Relaxed structures from a DFT study of B on Be's site next to a vacancy of Be in BeO (P63mc)

They can include metastable forms, forms that only their symmetry keeps from distorting, and reference structures, such as a clean host or a free molecule. Many lattices were held, and may come from another functional. Learned potentials proposed many of the starting structures, and made any amorphous part.

A supercell with the defect (1 B, 50 Be and 52 O atoms, charge -1), relaxed in r2SCAN:
103
Lattice="2.6907 -9.321 0 -9.4176 2.3303 0 0 -4.6605 -8.7411" pbc="T T T"
Be -6.727 -10.099 -8.74
O -0.001 -12.42 -7.114
O -6.731 -10.098 -7.085
O -4.042 -10.094 -7.081
O 1.335 -10.104 -7.114
O -5.383 -7.766 -7.087
O -2.695 -7.762 -7.079
O 0.005 -7.764 -7.088
O -6.731 -5.445 -7.086
O -4.037 -5.434 -7.085
O -1.348 -5.436 -7.093
O -8.069 -3.103 -7.09
O -5.387 -3.115 -7.083
O -1.344 -10.1 -6.92
Be -2.653 -10.851 -6.587
Be -0.045 -10.852 -6.573
Be -4.026 -8.55 -6.563
Be -1.347 -8.59 -6.592
Be 1.331 -8.553 -6.574
Be -6.738 -8.54 -6.569
Be -5.381 -6.214 -6.56
Be -2.689 -6.222 -6.56
Be -0.001 -6.219 -6.584
Be -6.722 -3.881 -6.566
Be -4.04 -3.869 -6.569
Be -1.356 -3.88 -6.567
Be -8.063 -1.548 -6.565
O 0.023 -10.889 -4.876
O -6.727 -8.541 -4.908
O -4.036 -8.546 -4.9
O -1.337 -8.52 -4.869
O 1.34 -8.544 -4.9
O -5.379 -6.212 -4.903
O -2.68 -6.207 -4.89
O 0.002 -6.212 -4.928
O -6.737 -3.887 -4.896
O -4.037 -3.88 -4.909
O -1.344 -3.899 -4.897
O -8.078 -1.562 -4.899
O -5.4 -1.564 -4.872
Be -1.343 -10.098 -4.406
Be 1.341 -10.103 -4.366
Be -5.377 -7.769 -4.37
Be -2.685 -7.77 -4.364
Be -0.005 -7.753 -4.403
Be -6.726 -5.441 -4.374
Be -4.027 -5.43 -4.367
Be -1.325 -5.449 -4.374
Be -8.087 -3.115 -4.403
Be -5.383 -3.101 -4.371
Be -2.688 -3.108 -4.361
Be -0.004 -3.105 -4.371
Be -6.725 -0.785 -4.37
O 1.341 -10.079 -2.713
O -5.377 -7.764 -2.72
O -2.695 -7.785 -2.725
O 0.008 -7.659 -2.706
O -1.218 -5.512 -2.667
O -6.721 -5.438 -2.719
O -4.017 -5.432 -2.731
O -8.162 -3.164 -2.71
O -5.397 -3.113 -2.714
O -2.688 -3.124 -2.725
O 0.008 -3.097 -2.733
O -6.742 -0.799 -2.715
O -4.03 -0.767 -2.72
Be -4.04 -8.551 -2.17
Be -1.375 -8.544 -2.174
Be 1.37 -8.541 -2.16
Be -5.359 -6.213 -2.169
Be -6.713 -3.905 -2.162
Be -4.023 -3.892 -2.171
Be -5.381 -1.555 -2.184
Be -2.694 -1.56 -2.173
Be -8.097 -1.535 -2.169
Be 0.001 -1.547 -2.168
Be -2.694 -6.244 -2.099
B 0.018 -6.228 -2.141
Be -1.329 -3.867 -2.099
O 0.132 -6.291 -0.729
O -2.828 -6.298 -0.575
O -1.342 -3.723 -0.575
O 1.347 -8.555 -0.535
O -1.352 -8.538 -0.545
O -5.409 -6.205 -0.534
O -6.707 -3.88 -0.535
O -4.034 -3.88 -0.536
O -8.078 -1.564 -0.545
O -5.383 -1.553 -0.535
O -2.712 -1.524 -0.534
O 0.015 -1.526 -0.533
O -6.746 0.741 -0.533
Be -2.699 -7.723 -0.004
Be -0.018 -7.742 -0.031
Be -3.989 -5.452 -0.006
Be 1.314 -5.441 -0.031
Be -5.365 -3.111 0
Be -2.652 -3.132 -0.008
Be -0.042 -3.126 -0.007
Be -6.738 -0.786 -0.002
Be -4.038 -0.766 -0.002
Be -1.349 -0.783 -0.009
Be -8.067 1.562 -0.008

A supercell with the defect (1 B, 50 Be and 52 O atoms, charge -1), relaxed in HSE06:
103
Lattice="2.6907 -9.321 0 -9.4176 2.3303 0 0 -4.6605 -8.7411" pbc="T T T"
Be -6.728 -10.099 -8.739
O -0.001 -12.419 -7.114
O -6.731 -10.097 -7.085
O -4.042 -10.094 -7.08
O 1.335 -10.104 -7.114
O -5.382 -7.766 -7.087
O -2.694 -7.761 -7.079
O 0.005 -7.763 -7.087
O -6.731 -5.445 -7.086
O -4.037 -5.433 -7.086
O -1.348 -5.435 -7.093
O -8.069 -3.103 -7.089
O -5.387 -3.115 -7.083
O -1.344 -10.099 -6.909
Be -2.655 -10.852 -6.581
Be -0.043 -10.853 -6.568
Be -4.026 -8.55 -6.563
Be -1.347 -8.588 -6.586
Be 1.33 -8.553 -6.574
Be -6.738 -8.54 -6.569
Be -5.381 -6.214 -6.56
Be -2.689 -6.221 -6.56
Be -0.001 -6.219 -6.584
Be -6.722 -3.882 -6.566
Be -4.04 -3.868 -6.569
Be -1.356 -3.88 -6.566
Be -8.063 -1.548 -6.564
O 0.024 -10.89 -4.875
O -6.726 -8.541 -4.908
O -4.037 -8.547 -4.9
O -1.337 -8.518 -4.868
O 1.341 -8.545 -4.9
O -5.379 -6.213 -4.904
O -2.68 -6.207 -4.89
O 0.003 -6.212 -4.928
O -6.737 -3.888 -4.896
O -4.037 -3.88 -4.909
O -1.344 -3.899 -4.897
O -8.078 -1.562 -4.899
O -5.401 -1.565 -4.87
Be -1.343 -10.098 -4.407
Be 1.342 -10.103 -4.366
Be -5.377 -7.769 -4.371
Be -2.686 -7.769 -4.364
Be -0.004 -7.752 -4.402
Be -6.726 -5.442 -4.374
Be -4.028 -5.43 -4.368
Be -1.325 -5.45 -4.371
Be -8.087 -3.115 -4.403
Be -5.384 -3.103 -4.37
Be -2.688 -3.109 -4.362
Be -0.003 -3.105 -4.372
Be -6.726 -0.784 -4.369
O 1.341 -10.079 -2.713
O -5.378 -7.764 -2.72
O -2.696 -7.786 -2.726
O 0.01 -7.657 -2.707
O -1.215 -5.514 -2.666
O -6.721 -5.438 -2.719
O -4.017 -5.432 -2.732
O -8.163 -3.166 -2.711
O -5.397 -3.113 -2.714
O -2.689 -3.124 -2.726
O 0.009 -3.096 -2.734
O -6.743 -0.799 -2.715
O -4.03 -0.766 -2.721
Be -4.041 -8.552 -2.17
Be -1.374 -8.543 -2.175
Be 1.37 -8.54 -2.161
Be -5.359 -6.213 -2.17
Be -6.714 -3.905 -2.162
Be -4.024 -3.892 -2.171
Be -5.38 -1.554 -2.184
Be -2.694 -1.56 -2.174
Be -8.097 -1.537 -2.17
Be 0.001 -1.547 -2.169
Be -2.696 -6.246 -2.103
B 0.022 -6.229 -2.146
Be -1.328 -3.864 -2.103
O 0.138 -6.295 -0.734
O -2.835 -6.302 -0.577
O -1.342 -3.716 -0.578
O 1.348 -8.556 -0.535
O -1.352 -8.538 -0.546
O -5.409 -6.205 -0.534
O -6.706 -3.88 -0.535
O -4.034 -3.88 -0.536
O -8.079 -1.564 -0.546
O -5.383 -1.554 -0.535
O -2.712 -1.523 -0.534
O 0.015 -1.525 -0.533
O -6.747 0.74 -0.532
Be -2.703 -7.727 -0.005
Be -0.015 -7.743 -0.033
Be -3.994 -5.454 -0.007
Be 1.317 -5.444 -0.032
Be -5.364 -3.111 0
Be -2.653 -3.127 -0.008
Be -0.041 -3.121 -0.007
Be -6.739 -0.787 -0.002
Be -4.039 -0.765 -0.002
Be -1.349 -0.783 -0.009
Be -8.067 1.562 -0.008

A supercell with the defect (1 B, 50 Be and 52 O atoms, charge -1), relaxed in PBEsol:
103
Lattice="2.6907 -9.321 0 -9.4176 2.3303 0 0 -4.6605 -8.7411" pbc="T T T"
Be -6.73 -10.098 -8.738
O 0 -12.419 -7.113
O -6.731 -10.097 -7.084
O -4.042 -10.094 -7.081
O 1.336 -10.105 -7.113
O -5.383 -7.766 -7.087
O -2.695 -7.761 -7.079
O 0.006 -7.763 -7.087
O -6.731 -5.445 -7.085
O -4.037 -5.433 -7.086
O -1.348 -5.435 -7.093
O -8.068 -3.103 -7.089
O -5.387 -3.116 -7.083
O -1.343 -10.1 -6.925
Be -2.656 -10.853 -6.585
Be -0.041 -10.854 -6.569
Be -1.347 -8.587 -6.589
Be 1.331 -8.554 -6.571
Be -6.737 -8.54 -6.568
Be -4.026 -8.549 -6.562
Be -5.38 -6.214 -6.559
Be -2.689 -6.22 -6.559
Be -0.001 -6.218 -6.583
Be -6.723 -3.882 -6.564
Be -4.039 -3.869 -6.569
Be -1.356 -3.88 -6.565
Be -8.064 -1.548 -6.563
O 0.025 -10.891 -4.878
O -6.726 -8.541 -4.908
O -4.037 -8.546 -4.901
O -1.337 -8.519 -4.873
O 1.341 -8.545 -4.899
O -5.379 -6.213 -4.903
O -2.68 -6.206 -4.892
O 0.003 -6.211 -4.928
O -6.737 -3.888 -4.896
O -4.037 -3.88 -4.91
O -1.344 -3.899 -4.898
O -8.079 -1.561 -4.899
O -5.401 -1.565 -4.876
Be -1.343 -10.098 -4.412
Be 1.343 -10.103 -4.365
Be -5.377 -7.769 -4.369
Be -2.687 -7.769 -4.366
Be -0.004 -7.752 -4.402
Be -6.725 -5.442 -4.372
Be -4.028 -5.43 -4.368
Be -1.326 -5.45 -4.37
Be -8.086 -3.114 -4.401
Be -5.383 -3.103 -4.371
Be -2.688 -3.111 -4.363
Be -0.004 -3.104 -4.372
Be -6.726 -0.783 -4.37
O 1.341 -10.079 -2.713
O -5.378 -7.764 -2.719
O -2.694 -7.784 -2.727
O 0.009 -7.659 -2.708
O -1.219 -5.512 -2.671
O -6.721 -5.438 -2.719
O -4.016 -5.432 -2.732
O -8.162 -3.164 -2.71
O -5.396 -3.113 -2.715
O -2.688 -3.126 -2.726
O 0.007 -3.098 -2.734
O -6.742 -0.798 -2.716
O -4.028 -0.767 -2.725
Be -4.039 -8.551 -2.17
Be -1.371 -8.543 -2.177
Be 1.367 -8.54 -2.161
Be -5.358 -6.213 -2.169
Be -6.716 -3.903 -2.162
Be -4.025 -3.892 -2.17
Be -5.379 -1.553 -2.185
Be -2.693 -1.563 -2.174
Be -8.096 -1.538 -2.17
Be 0.001 -1.549 -2.168
Be -2.693 -6.242 -2.104
B 0.019 -6.228 -2.144
Be -1.329 -3.87 -2.103
O 0.129 -6.29 -0.728
O -2.822 -6.294 -0.573
O -1.342 -3.73 -0.573
O 1.346 -8.556 -0.534
O -1.352 -8.539 -0.546
O -5.407 -6.203 -0.532
O -6.71 -3.879 -0.533
O -4.035 -3.879 -0.535
O -8.078 -1.563 -0.544
O -5.383 -1.553 -0.535
O -2.712 -1.527 -0.534
O 0.016 -1.527 -0.531
O -6.744 0.742 -0.532
Be -2.7 -7.727 -0.004
Be -0.018 -7.742 -0.03
Be -3.992 -5.451 -0.005
Be 1.314 -5.442 -0.028
Be -5.365 -3.11 0.001
Be -2.655 -3.13 -0.006
Be -0.039 -3.123 -0.006
Be -6.738 -0.788 0
Be -4.039 -0.766 -0.001
Be -1.349 -0.786 -0.008
Be -8.064 1.564 -0.006

A supercell with the defect (1 B, 50 Be and 52 O atoms, charge -1), relaxed in RPBE:
103
Lattice="2.6907 -9.321 0 -9.4176 2.3303 0 0 -4.6605 -8.7411" pbc="T T T"
Be -6.729 -10.098 -8.739
O 0 -12.419 -7.113
O -6.731 -10.097 -7.084
O -4.042 -10.094 -7.081
O 1.335 -10.104 -7.113
O -5.383 -7.766 -7.087
O -2.694 -7.761 -7.08
O 0.006 -7.763 -7.087
O -6.731 -5.445 -7.085
O -4.037 -5.434 -7.085
O -1.348 -5.435 -7.093
O -8.068 -3.103 -7.089
O -5.387 -3.115 -7.083
O -1.342 -10.1 -6.94
Be -2.654 -10.852 -6.589
Be -0.043 -10.853 -6.572
Be -1.347 -8.589 -6.593
Be 1.331 -8.554 -6.572
Be -6.738 -8.54 -6.568
Be -4.026 -8.55 -6.563
Be -5.38 -6.214 -6.559
Be -2.689 -6.221 -6.559
Be -0.001 -6.219 -6.584
Be -6.722 -3.882 -6.565
Be -4.039 -3.869 -6.569
Be -1.356 -3.88 -6.566
Be -8.063 -1.548 -6.564
O 0.023 -10.89 -4.88
O -6.727 -8.541 -4.908
O -4.037 -8.546 -4.901
O -1.337 -8.521 -4.875
O 1.341 -8.545 -4.899
O -5.379 -6.212 -4.903
O -2.68 -6.207 -4.892
O 0.002 -6.211 -4.928
O -6.737 -3.887 -4.896
O -4.037 -3.88 -4.91
O -1.345 -3.899 -4.898
O -8.078 -1.561 -4.899
O -5.4 -1.564 -4.877
Be -1.343 -10.098 -4.411
Be 1.342 -10.103 -4.366
Be -5.377 -7.769 -4.37
Be -2.686 -7.769 -4.366
Be -0.004 -7.753 -4.403
Be -6.725 -5.442 -4.373
Be -4.028 -5.431 -4.368
Be -1.327 -5.449 -4.371
Be -8.086 -3.114 -4.401
Be -5.383 -3.102 -4.372
Be -2.688 -3.11 -4.363
Be -0.005 -3.105 -4.371
Be -6.725 -0.783 -4.371
O 1.34 -10.079 -2.713
O -5.378 -7.765 -2.719
O -2.694 -7.783 -2.726
O 0.008 -7.662 -2.707
O -1.223 -5.509 -2.671
O -6.721 -5.438 -2.719
O -4.015 -5.432 -2.731
O -8.16 -3.162 -2.709
O -5.396 -3.112 -2.715
O -2.687 -3.126 -2.726
O 0.006 -3.098 -2.733
O -6.741 -0.798 -2.716
O -4.028 -0.767 -2.724
Be -4.039 -8.55 -2.17
Be -1.372 -8.544 -2.176
Be 1.367 -8.54 -2.161
Be -5.358 -6.213 -2.169
Be -6.716 -3.903 -2.162
Be -4.025 -3.892 -2.17
Be -5.379 -1.553 -2.185
Be -2.693 -1.563 -2.174
Be -8.096 -1.537 -2.169
Be 0 -1.549 -2.168
Be -2.692 -6.241 -2.101
B 0.016 -6.226 -2.139
Be -1.33 -3.872 -2.101
O 0.118 -6.284 -0.72
O -2.81 -6.288 -0.568
O -1.342 -3.745 -0.568
O 1.346 -8.555 -0.534
O -1.351 -8.54 -0.545
O -5.405 -6.204 -0.532
O -6.711 -3.879 -0.533
O -4.035 -3.88 -0.535
O -8.078 -1.562 -0.543
O -5.383 -1.553 -0.535
O -2.711 -1.529 -0.534
O 0.015 -1.529 -0.532
O -6.743 0.744 -0.532
Be -2.698 -7.724 -0.004
Be -0.019 -7.741 -0.029
Be -3.988 -5.451 -0.005
Be 1.313 -5.441 -0.028
Be -5.365 -3.111 0.001
Be -2.653 -3.133 -0.007
Be -0.041 -3.127 -0.006
Be -6.737 -0.786 0
Be -4.038 -0.767 -0.001
Be -1.349 -0.786 -0.008
Be -8.065 1.563 -0.007
